First-principles data

When ordered Cd0.6Zn0.4Te (No. 160) is calculated with r²SCAN+rVV10, the volume is 31.9 Å³/atom.